DFT results

When the reaction O-H* + VOCl3 → O-VOCl2* + HCl (first ligand exchange) on OH-terminated α-Al2O3(0001) with a bridging-OH coverage of 15.3 per nm² (surface supercell of 1.37 nm²) is calculated with HSE06-D3(BJ)//r²SCAN+rVV10 (remark: r2SCAN+rVV10 missed its lab check on barriers; a higher saddle may lie on the way; the saddle covers only a later part of the step; the saddle covers only part of the step), the reverse barrier height with respect to the products in their adsorbed state is 0.32 eV. We ran HISS on the interface of SiO2 on Si0.5Ge0.5(001) (strained to match Si) with a nearby Si dangling bond whose three back bonds go to Ge, O and Si (0.7 Å into the Si0.5Ge0.5 from interface 2, total charge 0, reaction: Si• + HF → Si-F + H) (remark: one path at one site in one model; the released atom ends up bonded, not free; an end point may not be fully relaxed; more than one step, with one saddle converged; the path dips below its end; not checked against measurements) and found that its back-reaction barrier, Eb,rev is 1.21 eV. We ran RPBE//r²SCAN+rVV10 on the etch step (*Ge)2(*GeCl)SiCl + Cl(g) → (*Ge)(*GeCl)SiCl2 + *Ge• (Cl• breaking the Si-Ge back bond, from the Si side; Ge in place of three of the site's Si neighbours) on Si(100)-(2×1), with one Cl on each dimer atom (1.18 nm² cell) (remark: r2SCAN+rVV10 missed its lab check on barriers; its electronic state is in doubt; semilocal DFT tends to lower or remove radicals' barriers; the saddle covers only part of the step; the saddle may be that of another motion) and found that its reverse barrier from an intermediate is 0.43 eV. We ran DFT-HSE06 on the •Si≡C3 defect near the SiO2/4H-SiC(11-20) interface (0.8 Å into the 4H-SiC from interface 1, total charge 0, reaction: Si-H + H′2 → Si-H′ + HH′) (remark: one path at one site in one model; an end point may not be fully relaxed; the products have a lower arrangement; this method missed its lab check) and found that its back-reaction barrier, Eb,rev is 2.49 eV and its EFS − EIS is 0.12 eV. When the reaction O-Mg(C5H5)* + H2O → O-Mg(OH)* + CpH (co-reactant's ligand exchange; following O-H* + MgCp2 → O-Mg(C5H5)* + CpH; the grafted Mg is bonded to two O and one OH of the surface) on hydroxylated monoclinic HfO2(-111), with 2.3 terminal OH and 2.3 bridging OH per nm² (1.31 nm² cell) is calculated with rev-vdW-DF2//r²SCAN+rVV10 (remark: r2SCAN+rVV10 missed its lab check on barriers; a higher saddle may lie on the way; the barrier may be largely the molecule's release from another site; the saddle covers only a later part of the step; the saddle covers only part of the step), the back-reaction barrier from the surface-bound products is 0.49 eV. When regular Si–N bond, near-interface, Si3N4 on Al0.25Ga0.75N polar faces (1.1 Å into the amorphous Si3N4 from interface 2, the N face, (000-1), of Al0.25Ga0.75N against Si3N4, total charge 0, reaction: Si-N + H2O → Si-OH + H-N) is calculated with DFT-r2SCAN (remark: one path at one site in one model; the bonds that change differ from those named; an end point may not be fully relaxed; may include a change elsewhere in the stack; more than one step, with one saddle converged; the path dips below its end; not checked against measurements), the back-reaction barrier, Eb,rev is 2.01 eV. We ran HISS on an As dangling-bond defect (Ga2In back-bonded) in the near-interface region of the Al2O3/In0.5Ga0.5As(110) stack (1.0 Å into the In0.5Ga0.5As from interface 1, the upper (110) face of In0.5Ga0.5As against Al2O3, total charge 0, reaction: As• + NH3 → As-NH2 + H) (remark: one path at one site in one model; the released atom ends up bonded, not free; an end point may not be fully relaxed; more than one step, with one saddle converged; not checked against measurements) and found that its back-reaction barrier, Eb,rev is 1.02 eV. When the etch step *TiCl2 + *O + HF(g) + H2O(g) → *TiCl2-F + *O-H + H2O(g), where F is shared with Ti (HF splitting its H-F bond over TiCl2 and O, with H2O as the proton's relay) on surface-chlorinated rutile-type TiO2(110) with Cl areal densities of 2.6 nm⁻² (terminal) and 2.6 nm⁻² (bridging) (reactant geometry around one Ti of the site: r(Ti-O) = 1.83, 1.84, 1.96, 2.01 Å, r(Ti-Cl) = 2.47, 2.50 Å, in-plane cell area 1.15 nm²) is calculated with r²SCAN+rVV10 (remark: not checked against measurements; a barrierless path may exist; a higher saddle may lie on the way; includes the strain of a crowded layer; other bonds change too; sensitive to the slab's thickness; the barrier may be largely the molecule's release from another site; the product isn't quite the equation's; the saddle covers only a later part of the step; the saddle covers only part of the step), the energy barrier of the back reaction from the adsorbed products is 0.23 eV. When the etch step (*Ge)2Ge(OH)2 + H2O(g) + NH3(g) → (*Ge)Ge(OH)3 + *GeH + NH3(g) (H2O breaking the Ge-Ge back bond, with NH3 as the proton's relay; once the site has reacted with 1 H2O) on Ge(111) with a single hydrogen atom chemisorbed on each first-layer germanium atom (in-plane cell area of 1.25 nm²) is calculated with HSE06-D3(BJ)//r²SCAN+rVV10 (remark: r2SCAN+rVV10 missed its lab check on barriers; a higher saddle may lie on the way; the saddle covers only a later part of the step; the saddle covers only part of the step), the energy barrier for the back reaction from the adsorbed product complex is 1.06 eV. When the etch step (*O)SiF3 + HCl(g) → *OH + SiClF3(g) (HCl breaking the last Si-O back bond; once the site has reacted with 2 HF; the site also has a dative bond to *NH2) on a-Si2N2O with coverages of 1.7 nm⁻² for NH2, 3.4 nm⁻² for OH and 3.4 nm⁻² for NH (Si site (starting bonds F 1.64, F 1.64, F 1.67, N 1.75, O 1.77 Å) whose 1.77 Å bond is broken, cell area 1.18 nm²) is calculated with HSE06-D3(BJ)//r²SCAN+rVV10 (remark: r2SCAN+rVV10 missed its lab check on barriers; a higher saddle may lie on the way; its edge-sharing tetrahedra may be unusually reactive; one patch of a glass that a learned potential made; one site of one small amorphous model; the by-product is still bonded; the reference surface relaxed to a lower form; the surface is metastable, as it has a lower form), the energy barrier for the back reaction from the adsorbed product complex is 1.93 eV. We ran HSE06-D3(BJ)//r²SCAN+rVV10 on the ligand transfer O* + BBr3 → O-BBr2* + Br*, which hands Br to a top Zr atom (originally bonded to 6 O) on m-ZrO2(-111), clean surface (cell area 1.33 nm²) (remark: not checked against measurements; a higher saddle may lie on the way; the ligand ends on another atom; the saddle covers only a later part of the step; the saddle covers only part of the step) and found that its transition-state energy relative to the final state, ETS − EFS is 0.21 eV. We ran HSE06-D3(BJ)//r²SCAN+rVV10 with a ωB97M-V cluster correction on the etch step (*Si)Ge(OH)3 + H2O(g) → *SiH + Ge(OH)4(g) (H2O breaking the last Ge-Si back bond; once the site has reacted with 2 H2O) on Si0.5Ge0.5(100)(2×1) with two H per dimer (one on each atom) (Ge site, reactant r(Ge-O) = 1.78, 1.79, 1.80 Å and r(Ge-Si) = 2.39 Å, rupture of the 2.39 Å bond, A_cell = 1.22 nm²) (remark: r2SCAN+rVV10 missed its lab check on barriers; a lower path may exist; may include the relief of strain in an etched pit; one random arrangement of the alloy) and found that its energy barrier for the back reaction from the adsorbed product complex is 2.17 eV. When an O vacancy near the interface of SiO2 deposited on the polar faces of Al0.25Ga0.75N (5.9 Å into the amorphous SiO2 from interface 1, the metal face, (0001), of Al0.25Ga0.75N against SiO2, total charge 0, reaction: among the atoms of Si-Si + a free H atom, a step that forms Si-H) is calculated with DFT-r2SCAN (remark: one path at one site in one model; a more direct path may be much lower; a doubtful saddle; no saddle lies above both ends; not checked against measurements), the back-reaction barrier, Eb,rev is 3.13 eV. When an O₂Si-back-bonded Si dangling bond near the SiO2/Si(111) interface (1.4 Å into the amorphous SiO2 from interface 1, total charge +1, reaction: Si-H → bare Si + H in a nearby bond) is calculated with DFT-r2SCAN (remark: one path at one site in one model; the same calculation in HSE06 missed its lab check), the back-reaction barrier, Eb,rev is 0.43 eV. We ran rev-vdW-DF2//r²SCAN+rVV10 on the etch step (*N)2(*NH)Si(NH2) + HF(g) → (*N)(*NH)SiF(NH2) + *NH (HF breaking the Si-N back bond (to *N), with a neighbouring group of the surface as the proton's relay) on β-phase Si3N4(0001) with mixed surface termination, 6.0 NH2 plus 6.0 NH per nm² (cell area 1.50 nm²) (remark: r2SCAN+rVV10 missed its lab check on barriers) and found that its transition-state energy relative to the final state, ETS − EFS is 1.29 eV. We ran DFT-r2SCAN on a dangling bond of O3≡Si• type near the SiO2/Si0.75Ge0.25(110) interface (Si0.75Ge0.25 strained to Si) (4.3 Å into the amorphous SiO2 from interface 2, total charge 0, reaction: Si-H + NH3 → Si-NH2 + H2) (remark: one path at one site in one model; an end point may not be fully relaxed; may include a change elsewhere in the stack; more than one step, with one saddle converged; the path dips below its end; not checked against measurements) and found that its back-reaction barrier, Eb,rev is 1.55 eV. We ran rev-vdW-DF2//r²SCAN+rVV10 on the ligand transfer F* + Sn(acac)2 → acac* + SnF(acac), which hands acac to the added Zn atom (originally bonded to 5 F) on ZnF2(110) with one added ZnF2 unit (1.65 nm² cell) (remark: r2SCAN+rVV10 missed its lab check on barriers; a higher saddle may lie on the way; a lower path may exist; the saddle covers only a later part of the step; the saddle covers only part of the step) and found that its reverse barrier from an intermediate is 0.45 eV. When trivalent Si center back-bonded to two Si atoms and one O atom near the Si(001)/HfO2 interface (0.4 Å into the Si from interface 1, the upper (001) face of Si against HfO2, total charge 0, reaction: Si-H + NH3 → Si-NH2 + H2) is calculated with DFT-HSE06 (remark: one path at one site in one model; the products have a lower arrangement; not checked against measurements), the back-reaction barrier, Eb,rev is 1.46 eV and the EFS − EIS is -0.01 eV. When the reaction Ga(C2H5)3(g) + H* → Ga(C2H5)2* + C2H6(g) (exchange with a surface group; the molecule's C atom bonds to the surface group's H atom, and the rest of the molecule stays on the surface) at a surface Al atom on H-terminated AlN(0001) (H coverage of 3/4 monolayer, surface supercell of 1.00 nm²) is calculated with RPBE//r²SCAN+rVV10 (remark: not checked against measurements; a higher saddle may lie on the way; a lower path may exist; other bonds change too; the saddle covers only a later part of the step; the saddle covers only part of the step), the reverse barrier height with respect to the products in their adsorbed state is 2.27 eV. We ran DFT-HSE06 on a threefold-coordinated Ge atom with one dangling bond and three Ge neighbours, near the interface between GeO2 and Ge(001) (0.9 Å into the Ge from interface 1, total charge 0, reaction: Ge• + HF → Ge-F + H) (remark: one path at one site in one model; a route with other bond changes is lower; the climb out of an intermediate well exceeds this barrier; more than one step, with one saddle converged; not checked against measurements) and found that its back-reaction barrier, Eb,rev is 0.03 eV. We ran HSE06-D3(BJ)//r²SCAN+rVV10 on the reaction NH2* + H* → NH3(g) (recombinative desorption) at two neighbouring top atoms (In-NH2 and In-H) on H-precovered InN(0001), reaction site excepted (H coverage of 3/4 monolayer, surface supercell of 1.30 nm²) (remark: r2SCAN+rVV10 missed its lab check on barriers; a structure isn't fully relaxed; its electronic state is in doubt; the surface rearranged as it relaxed) and found that its reverse barrier height with respect to the products in their adsorbed state is 1.48 eV and its max(Ej − Ei) over all states i and later states j of the reaction path, including the desorbed state is 1.44 eV. When the ligand transfer F* + B(OCH3)3 → OCH3* + BF(OCH3)2, which hands OCH3 to a top Zn atom (originally bonded to 4 F and 1 O) on fluorinated w-ZnO(10-10) (11.9 F/nm²) (cell area 1.34 nm²) is calculated with HSE06-D3(BJ)//r²SCAN+rVV10 (remark: r2SCAN+rVV10 missed its lab check on barriers; a higher saddle may lie on the way; a lower path may exist; the saddle covers only part of the step; the surface is metastable, as it has a lower form), the energy barrier of the back reaction from the adsorbed products is 0.05 eV. We ran r²SCAN+rVV10 on the reaction O-H* + SiH3(NiPr2) → O-SiH3* + HNiPr2 (first ligand exchange) on 4H-SiC(0001) terminated by OH at full coverage, one per top Si atom (surface supercell of 0.98 nm²) (remark: this method missed its lab check on barriers; a higher saddle may lie on the way; a lower path may exist; on the hexagonally stacked one of this polytype's two terraces; the by-product is still bonded) and found that its reverse barrier height with respect to the products in their adsorbed state is 0.45 eV. When the etch step *NH + HF(g) → F (on 1 Mo) + *NH-H (HF splitting its H-F bond; once the site has reacted with 1 HF) on clean β-Mo2N(001) (cell area 1.44 nm²) is calculated with rev-vdW-DF2//r²SCAN+rVV10 (remark: not checked against measurements; a higher saddle may lie on the way; its electronic state is in doubt; r2SCAN+rVV10's magnetism here may be an artefact; the saddle covers only a later part of the step; the saddle covers only part of the step; the surface is metastable, as it has a lower form), the transition-state energy relative to the final state, ETS − EFS is 1.35 eV. When the etch step *GaCl + HF(g) → *GaCl-F + H (on 1 N) (HF splitting its H-F bond) on GaN(0001) with 75 % Cl coverage relative to top-layer Ga (one Ga at the site coordinated before the step to N at 1.94, 1.95 and 1.97 Å and Cl at 2.17 Å, 1.05 nm² simulation cell) is calculated with rev-vdW-DF2//r²SCAN+rVV10 (remark: not checked against measurements; a barrierless path may exist; a higher saddle may lie on the way; the polar slab has an unscreened field; the saddle covers only a later part of the step; the saddle covers only part of the step), the transition-state energy relative to the final state, ETS − EFS is 0.54 eV. We ran HSE06-D3(BJ)//r²SCAN+rVV10 on the reaction AsH3(g) → AsH2* + H* (dissociative adsorption) at the two atoms of one dimer (bare As and bare As) on clean c(4×4)β-reconstructed AlAs(001) surface (centrally placed dimer of its block, 1.28 nm² slab cell) (remark: r2SCAN+rVV10 missed its lab check on barriers; other bonds change too) and found that its energy barrier in the reverse direction is 0.53 eV. When the etch step (*O)3Si(OH) + HF(g) + H2O(g) → (*O)2SiF(OH) + *OH + H2O(g) (HF breaking the Si-O back bond, with H2O as the proton's relay) on noncrystalline SiO2 with a mixed termination of Me3SiO (2.1 per nm²) and OH (2.1 per nm²) (initial d(Si-O) = 1.60, 1.61, 1.62, 1.65 Å at the reacting Si, 1.61 Å bond broken, cell area 1.45 nm²) is calculated with r²SCAN+rVV10 (remark: this method missed its lab check on barriers; a higher saddle may lie on the way; a lower path may exist; one patch of a glass that a learned potential made; one site of one small amorphous model; the product is barely a minimum), the energy barrier for the back reaction from the adsorbed product complex is 0.03 eV. We ran rev-vdW-DF2//r²SCAN+rVV10 on the etch step *Ta + *OH + HF(g) → *Ta-F + H2O(g) (HF turning OH into H2O) on amorphous Ta2O5 with 4.7 OH per nm² (at a site with one Ta that starts bonded to O at 1.90, O at 1.90, O at 1.90, O at 2.04, O at 2.09 and O at 2.10 Å, 1.27 nm² cell) (remark: not checked against measurements; a higher saddle may lie on the way; one patch of a glass that a learned potential made; the saddle covers only a later part of the step; the saddle covers only part of the step; the surface is metastable, as it has a lower form) and found that its energy barrier for the back reaction from the adsorbed product complex is 0.29 eV. When dangling bond on a silicon atom with two Si and one O nearest neighbors, in the vicinity of the interface of the Si(001)/SiO2/HfO2 stack (0.6 Å into the Si from interface 1, the upper (001) face of Si against SiO2, total charge +1, reaction: Si-H → bare Si + H in a nearby bond) is calculated with DFT-HSE06 (remark: one path at one site in one model; the products have a lower arrangement; this method missed its lab check), the back-reaction barrier, Eb,rev is 0.57 eV. We ran rev-vdW-DF2//r²SCAN+rVV10 on the reaction ZnEt2 → ZnEt* + Et* (dissociative adsorption) on monolayer MoS2, with one top S in 16 missing (surface supercell of 1.40 nm²) (remark: r2SCAN+rVV10 missed its lab check on barriers; a structure isn't fully relaxed) and found that its reverse barrier height Eb,rev is 0.00 eV. We ran DFT-r2SCAN on a Si dangling bond backed by two Si and one Ge near the interface of the HfO2/SiO2 stack on Si0.5Ge0.5(001) strained to Si (0.5 Å into the Si0.5Ge0.5 from interface 1, the upper (001) face of Si0.5Ge0.5 against SiO2, total charge +1, reaction: Si-H → bare Si + H in a nearby bond) (remark: one path at one site in one model; the products have a lower arrangement; a carrier stays in the bands, so the reacting atoms have another charge; the same calculation in HSE06 missed its lab check) and found that its back-reaction barrier, Eb,rev is 0.62 eV and its EFS − EIS is 1.83 eV. We ran rev-vdW-DF2//r²SCAN+rVV10 on the reaction MoO2Cl2 → MoO2Cl* + Cl* (dissociative adsorption) on bare hexagonal La2O3(0001) (surface supercell of 1.20 nm²) (remark: r2SCAN+rVV10 missed its lab check on barriers; a higher saddle may lie on the way; a lower path may exist; the saddle covers only a later part of the step; the saddle covers only part of the step) and found that its reverse barrier height Eb,rev is 0.96 eV.